First-principles data

Sb-site-doped AlSb (F-43m) with 2.7×10²⁰ C atoms per cm³ (1.56% of that sublattice), periodic array of neutral dopants, at the undoped r2SCAN+rVV10 lattice; r2SCAN meta-GGA (remark: not checked against measurements); mean linear eigenstrain of the cell -0.449 %; linear lattice dilation per unit dopant density -16.76 Å^3; calculated ΔE_g from dopant-induced strain only -0.019 eV
2H-stacked MoTe2 (P63/mmc) in which hafnium substitutes for 4.17% of the molybdenum atoms (impurity density 5.4×10²⁰ cm⁻³), bulk layered crystal, periodic array of neutral dopants, at the undoped r2SCAN+rVV10 lattice, site symmetry mm2; r²SCAN+rVV10 (remark: not checked against measurements; another form is close in energy, and other methods may prefer it); average Hf nearest-neighbor distance 2.822 angstrom; shortest Hf nearest-neighbor distance 2.814 angstrom; max. Hf NN distance 2.838 angstrom; Hf off-center displacement 0.04 angstrom; net magnetisation per impurity atom 1.98 Bohr magnetons; mean radius R_1 of the replaced atom's first coordination shell in the dopant-free host 2.722 angstrom
alpha-quartz silica in P3_221, pair made of a F-for-O substitution and a S-for-O substitution, in its lowest form at each charge; r2SCAN meta-GGA (remark: not checked against measurements); lowest eigenvalue of the elastic dipole tensor in charge state -1, with the Fermi level at the VBM (positive for lattice expansion) -3.4 eV; intermediate principal value of the force dipole tensor (elastic dipole, positive for dilation of the crystal) in the -1 charge state, E_F at the valence band top 5.0 eV; maximum eigenvalue of the elastic dipole tensor P_ij for q = -1 and E_F = E_VBM (positive = expansive) 12.1 eV
bond-breaking step NH3* → NH2* + hydrogen adatom on iridium (111) with a preadsorbed CH2CHCH2 density of 2.9 nm⁻², 1.03 nm² cell; harmonic transition-state theory on RPBE//rev-vdW-DF2 (remark: the reactant is unbound in this method, so this means little); log10 k_fwd (s⁻¹) at 200 °C 3.2; log10 k_fwd (s⁻¹) at 300 °C 4.8; log10 k_fwd (s⁻¹) at 400 °C 5.9
amorphous 2:1:3 indium-gallium-zinc oxide, Zn atom (bonded to 5 O; 3.61 Å from the defect) at interstitial H (charge +1; as a hydroxyl; nearest metals Zn at 2.4 Å, Zn at 2.4 Å, In at 2.5 Å, In at 2.6 Å and In at 2.7 Å); LAK on r²SCAN geometries (remark: such values missed their lab check; a learned potential made the glass); ⁶⁷Zn quadrupole coupling constant (C_Q) -9.8 MHz
bare W(110), surface W atom (bonded to 10 W, and to O and 2 N of the adsorbate; 0.1 Å above the adsorbate-free surface's top heavy atom) beside intact adsorbed N2O, coverage 0.88 per nm²; r²SCAN+rVV10 (remark: at best metastable, as a reacted form is lower); shortest W-W bond distance 2.69 angstrom; d_max(W–W) 3.46 angstrom; distance from surface W to the bonded O atom of the adsorbate 2.01 angstrom; minimum substrate–adsorbate bond length d(W–N) 2.11 angstrom; d_max(W–N) to the adsorbate 2.36 angstrom
single Hf atom adsorbed on clean MgO(100); rev-vdW-DF2 (remark: the same calculation in r2SCAN+rVV10 missed its lab check on metal adatoms); adsorption energy referenced to the isolated gas-phase atom (negative if bound) -1.918 eV
planar-constrained hexagonal h-AlN with 8.33% of the cations replaced by Ca and 8.33% by Zr, clamped to the wurtzite phase's (0001) plane at 0% biaxial strain, one quasi-random Al40Ca4Zr4N48 cell; r²SCAN+rVV10; effective coordination number around Al 3.4; average bond length of Al 1.838 angstrom; effective coordination number around Ca 4.5; average bond length of Ca 2.169 angstrom; effective coordination number around Zr 4.3; average bond length of Zr 2.046 angstrom
bixbyite yttrium oxide, Cu-for-Y substitution, on the Y site with 6 O neighbours at a mean 2.28 Å, net spin 2 μB at charge +2 and 1 μB at charge +1; DD-r²SCAN (remark: the same atoms are lower as another defect; the host also self-traps holes; such barriers missed their lab check, and real ones can be far lower); E_b,p (classical, CC diagram, q = +1 before capture) 0.00 eV; Marcus activation energy for hole capture by the defect in charge state +1 0.00 eV
otherwise H-passivated Si(001)-(2 × 1) surface, reaction F* + H* → HF(g) (recombinative desorption) at facing atoms of two dimer rows (Ge-F and Ge-H), 2.36 nm² cell; r²SCAN+rVV10 (remark: not checked against measurements; a state with two lone dangling bonds may have a lower, spin-polarized form); ΔE_rxn (to separated products) 2.10 eV; energy change to the adsorbed products, before desorption 1.90 eV; ΔE for desorption of the volatile product 0.20 eV
substitutional W on the Si sublattice at the Σ9 (221)[1-10] symmetric tilt boundary in fluorite CoSi2, 2.36 solute atoms per nm²; r²SCAN + Landauer transport (remark: this method missed its lab check on pure metals' clean boundaries; the solute changed the boundary's structure; may not be converged); segregation-induced change in GB specific resistance 0.92 fΩ m²; RA 2.91 fΩ m²; average reflection probability R 70.2 %; Landauer G/A 0.2417 ×10¹⁵ S/m²
reaction 13/4 W(s) + Al(CH3)3(g) → 1/4 WAl4(s) + 3 WC(s) + 9/2 H2(g); r²SCAN+rVV10//rev-vdW-DF2 (remark: this method missed its lab check, putting depositions too far uphill); reaction energy (electronic) -0.10 eV; Gibbs free energy of reaction at 200 °C and 1 bar partial pressure of each gas -2.28 eV; Gibbs free energy of reaction at 300 °C and 1 bar partial pressure of each gas -2.56 eV; Gibbs free energy of reaction at 400 °C and 1 bar partial pressure of each gas -2.85 eV
Ge(111):H (1 H per top Ge), etch step (*Ge)SiH3 → *GeH + SiH2(g) (SiH2 leaving), 1.25 nm² cell; HSE06-D3(BJ)//r²SCAN+rVV10 (remark: r2SCAN+rVV10 missed its lab check on desorption); reaction energy for infinitely separated products 3.17 eV
ZrC (zirconium carbide) in Fm-3m, Bi impurity, rich limits set by the pure elements or spontaneous vacancies, ignoring other compounds; r2SCAN meta-GGA (remark: this method missed its lab check; this route is in doubt); Zr-rich equilibrium activation enthalpy of diffusion via V_Zr, with its most stable site as the zero of energy 11.28 eV; equilibrium E_a for Zr-vacancy-assisted diffusion from the ground-state site, C-rich 8.78 eV
(0001) face of 4H-SiC with one hydrogen atom bonded to every surface silicon atom, etch step (*C)3Si• + HF(g) → (*C)3SiF + H(g) (the dangling bond taking F from HF), 0.98 nm² cell; HSE06-D3(BJ)//r²SCAN+rVV10 (remark: on the hexagonally stacked one of this polytype's two terraces); calculated E_g of the thin slab before reaction, surface states included 2.22 eV; highest occupied orbital energy of the initial slab on the absolute vacuum scale -5.64 eV; LUMO level of the slab before the etch step (E_vac = 0) -3.42 eV; calculated energy gap E_g of the thin slab with its surface states at the transition state 2.65 eV; calculated thin-slab band gap including surface states after the reaction step and removal of any gaseous product 3.43 eV; slab HOMO energy vs. vacuum after reaction, with any gas-phase product removed -6.71 eV
interstitial Al in amorphous GeSe2, charge +3, Fermi level at mid-gap, mean over cells' lowest sites; HSE06 on r²SCAN geometries (remark: not checked against measurements; a learned potential made the glass; the guest binds to a flaw of the glass in some cells); solution energy relative to a free aluminum atom -3.01 eV